{"compound": "MgZr2Ni2", "space_group": "P4/mbm", "method": "DFT-r2SCAN", "Drude plasma energy ħΩ_p [eV]": 3.19, "RMS Fermi velocity [×10⁵ m/s]": 3.20, "ρλ [×10⁻¹⁶ Ω m²]": 17.2, "minimum unscreened plasma frequency [eV]": 2.79, "ħω_p (max) [eV]": 3.88, "ρλ along the most favorable axis [×10⁻¹⁶ Ω m²]": 12.8}
{"compound": "BaCaAuSb", "space_group": "F-43m", "system": "197Au Mössbauer spectrum", "method": "r2SCAN+rVV10", "Au quadrupole splitting [mm/s]": 0.00}
{"compound": "C₂₂H₁₃ClN₂", "space_group": "P-1", "method": "r2SCAN+rVV10", "V/N [Å³ per atom]": 10.2}
{"compound": "AgIn₅Se₄S₄", "space_group": "P-42m", "method": "r2SCAN+rVV10", "mean Bader atomic volume of silver [Å^3]": 23.4, "mean Bader atomic volume of indium [Å^3]": 19.9, "mean Bader atomic volume of selenium [Å^3]": 32.8, "mean Bader atomic volume of sulfur [Å^3]": 30.1}
{"compound": "Ba3SnP3", "space_group": "P21/c", "method": "r2SCAN+rVV10", "average electron effective mass [mₑ]": 0.90}
{"compound": "TlHgSbCl₆", "space_group": "P-31c", "method": "r2SCAN+rVV10", "occupation n_6s per Tl atom": 2.0, "occupied Tl 6s band centre relative to the VBM [eV]": -3.37, "occupation n_6p per Tl atom": 0.7, "occupation n_5d per Hg atom": 10, "occupied Hg 5d band centre relative to the VBM [eV]": -6.08, "occupation n_5s per Sb atom": 2.0}
{"compound": "Zr₄Al₂CN", "space_group": "P-3m1", "method": "DFT-r2SCAN", "principal EFG component Vzz at the N site [×10²¹ V/m²]": -0.31, "N-site field-gradient asymmetry parameter": 0.00, "absolute value of the nuclear quadrupole coupling constant of nitrogen [MHz]": 0.155, "highest ν_NQR(N) [MHz]": 0.116}
{"compound": "MnAuSn₂", "space_group": "P-3m1", "method": "DFT-r2SCAN", "L* (CIELAB colour)": 87, "a*": 0.00, "CIELAB b* (+ yellow, − blue)": 2, "chroma C*": 2}
{"compound": "Sc₂ZrCo", "space_group": "Cmcm", "method": "DFT-r2SCAN", "mean Bader atomic volume of scandium [Å^3]": 13.5, "mean Bader atomic volume of zirconium [Å^3]": 27.0, "mean Bader atomic volume of cobalt [Å^3]": 26.5}
{"compound": "VRhPd", "space_group": "Cmcm", "method": "DFT-r2SCAN", "maximum integrated spin magnetization within an atomic sphere [μB]": 0.82}
{"compound": "Pb₆S₅", "space_group": "C2/m", "method": "r2SCAN+rVV10", "occupation n_6s per Pb atom": 1.9, "barycentre of the filled part of the Pb 6s band referenced to the Fermi energy [eV]": -8.28, "occupation n_6p per Pb atom": 1.6, "occupation n_3p per S atom": 4.6, "barycentre of the filled part of the S 3p band referenced to the Fermi energy [eV]": -3.58}
{"compound": "La₂CrO₂Se₂", "space_group": "P-1", "method": "DFT-r2SCAN", "me* (20° from [1−10]) [mₑ]": 1.1, "me* (23° from [10−1]) [mₑ]": 1.7, "me* (5° from [111]) [mₑ]": 2.2}
{"compound": "FeCoRh2", "space_group": "I-4m2", "method": "DFT-r2SCAN", "V/N [Å³ per atom]": 13.0}
{"compound": "BaYCoMnO5", "space_group": "P4mm", "method": "r2SCAN+U", "absolute value of the nuclear quadrupole coupling constant of manganese [MHz]": 13.5, "highest ν_NQR(Mn) [MHz]": 4.06}
{"compound": "Hf₈Pd₃Zn", "space_group": "P4/mmm", "method": "DFT-r2SCAN", "computed electronic band gap Eg with SOC included [eV]": 0.00}
{"compound": "Au₁₄ZnIn", "space_group": "P4/mmm", "method": "DFT-r2SCAN", "L* (CIELAB colour)": 84, "a*": 17, "CIELAB b* (+ yellow, − blue)": 17, "chroma C*": 24}